First-principles data

formula & space group & system & method & result \\
\hline
ordered Ge₀.₄Si₀.₆Se & #4 & - & r²SCAN+rVV10 & magnetization M 0.00 μ_B/atom \\
Zr₂S₅ & #11 & - & r²SCAN+rVV10 & calculated minimum direct energy gap 1.43 eV \\
GaZr₃N₅ & #12 & spin polarization neglected & r²SCAN & atomic volume 13.0 Å³/atom \\
Cu6B12O25 & C2 & - & r²SCAN+U & atomic volume 8.7 Å³/atom \\
CuMgNi2O4 & I4/mcm & - & r²SCAN+U & calculated minimum direct energy gap 0.58 eV \\
FeGa2S5 & Pnma & - & r²SCAN+rVV10 & formation energy per atom -0.59 eV/atom \\
NiPd₂ & #164 & - & r²SCAN & formation energy per atom -0.02 eV/atom \\
Ga₂Si & #5 & - & r²SCAN & atomic volume 20.0 Å³/atom \\